Q: What does PBEsol on HSE06 geometries give for Zn on Ga's site next to Zn on Ga's site in wurtzite GaN (P63mc) (charge 0, spin 1, about Cs symmetry, nucleus: Ga with 4 N at 1.92 to 1.96 Å, 3.83 Å from the atom with the most spin) (remark: probably depends on the cell's size)?
A: The quadrupole coupling eQVzz/h of ⁶⁹Ga is -9.72 MHz and the net spin on the atom (in its Voronoi cell) is 0.002 electrons.